Task: estimate the hybrid DFT (HSE06) result for the (110) surface of FrK2As (Fm-3m) (11.7 Å film).
Answer: calculated E_g^dir 0.425 eV

Task: estimate the r²SCAN+D4+SOC result for a neutral vacant In site (site 3 of 4) in Ga2In4Se5S (P3m1, no. 156) (36-atom cell, μ_i = μ_i(pure element)) (remark: doubtful).
Answer: formation energy 2.96 eV